Simulation summary

HfZrO4 (Pc), La on Hf's site next to Y on Zr's site, polar orthorhombic phase, Hf and Zr in alternate (001) planes, charge -1, spin 1/2, about C1 symmetry by r2SCAN on HSE06 geometries (remark: this charge is never the stable one; the defect's images may have set the spin's place) -> net unpaired spin on all hafnium atoms combined -0.03 electrons, net unpaired spin on all lanthanum atoms combined 0.01 electrons, net unpaired spin on all oxygen atoms combined 1.03 electrons, net unpaired spin on all yttrium atoms combined 0.00 electrons, net unpaired spin on all zirconium atoms combined -0.01 electrons
monoclinic hafnia, In–Y defect pair (InHf–YHf), spin-1/2 center with charge -1 and roughly C1 symmetry by PBEsol on HSE06 geometries (remark: this charge is never the stable one) -> net unpaired spin on all hafnium atoms combined -0.03 electrons, net unpaired spin on all indium atoms combined 0.00 electrons, net unpaired spin on all oxygen atoms combined 1.03 electrons, net unpaired spin on all yttrium atoms combined 0.00 electrons